Calculated properties

Within PET-OMAD-S (machine-learned potential), ordered Sn0.2Si0.8C in R3m, #160 (biaxially strained by +1.2% in the (10-10) plane) is found to have a volume of 11.6 Å³/atom.